According to r2SCAN+rVV10, the reaction SiH4(g) → SiH3* + H* (dissociative adsorption) at the two atoms of one dimer (bare Si and bare Si) on H/Si(001)-(2×1), H-covered everywhere but the reaction site (2.36 nm² cell) has a Si-Si distance at the transition state (a bond that the reaction forms) of 2.84 Å, a H-Si distance at the transition state (a bond that the reaction forms) of 1.61 Å, a Si-H distance at the transition state (a bond that the reaction breaks) of 1.69 Å and a lower bound on the transition state's imaginary frequency of 161 cm-1.